{"formula": "zincblende zinc(II) selenide", "case": "Au incorporated on the Zn sublattice (Au_Zn)", "xc": "DD-RSH-CAM", "closest gold–selenium distance, charge state +1 [angstrom]": 2.49, "distance of the Au atom from the lattice site, charge +1 [angstrom]": 0.24, "closest gold–selenium distance, charge state 0 [angstrom]": 2.54, "distance of the Au atom from the lattice site, charge 0 [angstrom]": 0.08, "closest gold–selenium distance, charge state -1 [angstrom]": 2.48, "distance of the Au atom from the lattice site, charge -1 [angstrom]": 0.37}
{"formula": "2H-tungsten(IV) selenide", "case": "Au in an interstitial position (Au_i)", "xc": "r²SCAN+rVV10", "closest gold–selenium distance, charge state +1 [angstrom]": 2.32, "closest gold–selenium distance, charge state 0 [angstrom]": 2.63, "closest gold–selenium distance, charge state -1 [angstrom]": 2.63}